Q: What does LDA give for CuAu-ordered InGaSb2 (space group P-4m2) (-0.5% biaxial strain in the (001) plane)?
A: The average volume per atom is 30.2 Å^3/atom.

Task: estimate the GGA-PBEsol result for CsRbOs4O12 (space group I-4m2) (-3% biaxial strain in the (001) plane, other dimensions held).
Answer: electronic density of states near the Fermi level (within about 0.4 eV) 0.491 states/eV per atom, E(ε) − E(0) 25.23 meV/atom and average in-plane stress (tensile positive) -10.17 GPa